[r2SCAN + SOC] As1 Bi3 S6 (P2₁/m), hole-type charge carriers (remark: The undoped crystal's own electrons and holes change the coefficient by 10 μV/K or more up to 10¹⁸ per cm³ at 600 K and up to 10²⁰ at 900 K, and the second set's often at heavier doping and lower temperature too. Those values, of which some even have their sign reversed, hang on the gap, and on giving electrons and holes the same relaxation time. r2SCAN usually makes a gap too narrow. HSE06 gives these bands a gap of 0.95 eV): S (300 K, doping 1e+18 cm⁻³) = 631 μV/K, S (300 K, doping 1e+19 cm⁻³) = 433 μV/K, S (300 K, doping 1e+20 cm⁻³) = 236 μV/K, S (300 K, doping 1e+21 cm⁻³) = 55 μV/K
[HSE06 + SOC] KNa2BN2 (I4/mmm), electrons: S (300 K, doping 1e+18 cm⁻³) = -389 μV/K, S (300 K, doping 1e+19 cm⁻³) = -200 μV/K, S (300 K, doping 1e+20 cm⁻³) = -62 μV/K
[HSE06 + SOC] Cu2CdGeTe2S2 (C2), holes: S (300 K, doping 1e+18 cm⁻³) = 404 μV/K, S (300 K, doping 1e+19 cm⁻³) = 221 μV/K, S (300 K, doping 1e+20 cm⁻³) = 109 μV/K, S (300 K, doping 1e+21 cm⁻³) = 56 μV/K
[r2SCAN + SOC] Ca3 Ga1 N3 (P6₃/m), n-type conduction: S (300 K, doping 1e+18 cm⁻³) = -326 μV/K, S (300 K, doping 1e+19 cm⁻³) = -146 μV/K, S (300 K, doping 1e+20 cm⁻³) = -41 μV/K
[HSE06 + SOC] AgZr2(PO4)3 (R-3c), electrons (remark: The electrons are so heavy that they may hop rather than move in bands, which the calculation assumes): S (300 K, doping 1e+18 cm⁻³) = -722 μV/K, S (300 K, doping 1e+19 cm⁻³) = -524 μV/K, S (300 K, doping 1e+20 cm⁻³) = -325 μV/K, S (300 K, doping 1e+21 cm⁻³) = -125 μV/K
[HSE06 + SOC] vacancy-ordered double perovskite cesium hexaiodoplatinate(IV), n-type conduction: S (300 K, doping 1e+18 cm⁻³) = -460 μV/K, S (300 K, doping 1e+19 cm⁻³) = -266 μV/K, S (300 K, doping 1e+20 cm⁻³) = -102 μV/K, S (300 K, doping 1e+21 cm⁻³) = -23 μV/K
[HSE06 + SOC] Cu2 Se2 Sn1 Te2 Zn1 (C2), n-type conduction: S (300 K, doping 1e+18 cm⁻³) = -265 μV/K, S (300 K, doping 1e+19 cm⁻³) = -150 μV/K, S (300 K, doping 1e+20 cm⁻³) = -60 μV/K
[DFT-HSE06] Cs1 S2 Tb1 (P6₃/mmc), n-type conduction: S (300 K, doping 1e+18 cm⁻³) = -512 μV/K, S (300 K, doping 1e+19 cm⁻³) = -316 μV/K, S (300 K, doping 1e+20 cm⁻³) = -139 μV/K, S (300 K, doping 1e+21 cm⁻³) = -32 μV/K
[r2SCAN + SOC] Cu2MgSiTe3S (Cm), holes (remark: The undoped crystal's own electrons and holes change the coefficient by 10 μV/K or more up to 10¹⁸ per cm³ at 900 K, and the second set's often at heavier doping and lower temperature too. Those values hang on the gap, and on giving electrons and holes the same relaxation time. r2SCAN usually makes a gap too narrow. HSE06 gives these bands a gap of 1.62 eV): S (300 K, doping 1e+18 cm⁻³) = 442 μV/K, S (300 K, doping 1e+19 cm⁻³) = 255 μV/K, S (300 K, doping 1e+20 cm⁻³) = 125 μV/K, S (300 K, doping 1e+21 cm⁻³) = 62 μV/K
[HSE06 + SOC] ordered InSe₀.₅S₀.₅ (R3m), hole-type charge carriers: S (300 K, doping 1e+18 cm⁻³) = 488 μV/K, S (300 K, doping 1e+19 cm⁻³) = 292 μV/K, S (300 K, doping 1e+20 cm⁻³) = 118 μV/K, S (300 K, doping 1e+21 cm⁻³) = 27 μV/K
[r2SCAN + SOC] Ba2 O1 P2 Zn2 (C2/m), n-type conduction: S (300 K, doping 1e+18 cm⁻³) = -384 μV/K, S (300 K, doping 1e+19 cm⁻³) = -195 μV/K, S (300 K, doping 1e+20 cm⁻³) = -60 μV/K
[HSE06 + SOC] tetragonal SrC2 (I4/mmm), electrons: S (300 K, doping 1e+18 cm⁻³) = -474 μV/K, S (300 K, doping 1e+19 cm⁻³) = -279 μV/K, S (300 K, doping 1e+20 cm⁻³) = -109 μV/K, S (300 K, doping 1e+21 cm⁻³) = -26 μV/K